crystal	space group	system	functional	remark	result
BaSbO(BO3)	Pnma	Ba on Sb's site	r2SCAN with HSE06 band edges	-	(-1/+3) charge transition level above the VBM 1.50 eV; (-1/+3) charge transition level below the CBM 3.33 eV
LaMg3Bi3	R-3	Mg vacancy	HSE06 hybrid DFT	further charges may be stable	acceptor ionization energy (-1/0) 0.01 eV; (-1/0) charge transition level below the CBM 1.03 eV; (-2/-1) charge transition level above the VBM 0.05 eV; (-2/-1) charge transition level below the CBM 1.00 eV
orthorhombic Y2W3O12	Pbcn	W on Y's site	r2SCAN with HSE06 band edges	further charges may be stable	(+2/+3) charge transition level above the VBM 2.04 eV; (+2/+3) charge transition level below the CBM 4.11 eV; (+1/+2) charge transition level above the VBM 3.04 eV; (+1/+2) charge transition level below the CBM 3.12 eV; (0/+1) charge transition level above the VBM 3.95 eV; donor ionization energy (0/+1) 2.20 eV
TlBiS2	R-3m	Tl on the Bi site	DD-RSH-CAM	further charges may be stable	(-2/0) charge transition level above the VBM 0.35 eV; (-2/0) charge transition level below the CBM 0.32 eV
M-YTaO4	C2/c	interstitial Ta	r2SCAN with HSE06 band edges	further charges may be stable	(+1/+3) charge transition level above the VBM 3.67 eV; (+1/+3) charge transition level below the CBM 2.04 eV
Sr4CaO5	I4/m	N on the O site, Wyckoff position 2b at (0, 0, 0.5)	r2SCAN with HSE06 band edges	-	(0/+1) charge transition level above the VBM 1.30 eV; donor ionization energy (0/+1) 3.59 eV; acceptor ionization energy (-1/0) 2.58 eV; (-1/0) charge transition level below the CBM 2.31 eV
Al4GeO8	C2/m	Cr on the Al site, Wyckoff site 4i, x = 0.46, y = 0, z = 0.29	r2SCAN with HSE06 band edges	-	(+2/+3) charge transition level above the VBM 0.13 eV
α-SnS	Pnma	S vacancy	DD-RSH-CAM	further charges may be stable	(0/+2) charge transition level above the VBM 0.51 eV; (0/+2) charge transition level below the CBM 0.57 eV
FeOCl-type TiNBr	-	native Ti interstitial	HSE06 hybrid DFT	-	(+3/+4) charge transition level above the VBM 0.79 eV; (+3/+4) charge transition level below the CBM 0.81 eV
tungstenite (WS2)	P6_3/mmc	La on the W site	HSE06 hybrid DFT	further charges may be stable	acceptor ionization energy (-1/0) 0.35 eV; (-1/0) charge transition level below the CBM 1.19 eV; (-2/-1) charge transition level above the VBM 0.75 eV; (-2/-1) charge transition level below the CBM 0.80 eV
BaPd(SO4)2	C2/m	Pd vacancy	HSE06 hybrid DFT	-	acceptor ionization energy (-1/0) 0.76 eV; (-1/0) charge transition level below the CBM 2.56 eV
Si36.36O45.45N18.18 glass	-	Cl on the N site, site-averaged	r2SCAN meta-GGA	the same calculation in HSE06 failed its lab check in oxides; a learned potential made the glass	(+1/+2) charge transition level above the VBM 1.02 eV; (0/+1) charge transition level above the VBM 0.56 eV; acceptor ionization energy (-1/0) 3.76 eV; (0/+2) charge transition level above the VBM 0.79 eV
ZnIn2SnP4	I-42m	Zr on the In site	HSE06 hybrid DFT	further charges may be stable	(0/+1) charge transition level above the VBM 1.13 eV; donor ionization energy (0/+1) 0.33 eV
titanite-type CaAlSiO4F	-	O on the F site	r2SCAN with HSE06 band edges	-	acceptor ionization energy (-1/0) 1.90 eV; (-1/0) charge transition level below the CBM 5.37 eV
Na2Te2O5	C2/c	Nb on the Te site, 8f lattice site located at 0.06, 0.5, 0.18	r2SCAN with HSE06 band edges	-	(0/+1) charge transition level above the VBM 2.04 eV; donor ionization energy (0/+1) 2.05 eV
Si42.86N57.14 glass	-	interstitial Ag, site-averaged	r2SCAN meta-GGA	the same calculation in HSE06 failed its lab check in oxides; a learned potential made the glass	(+2/+3) charge transition level above the VBM -0.75 eV; (+1/+3) charge transition level above the VBM -0.61 eV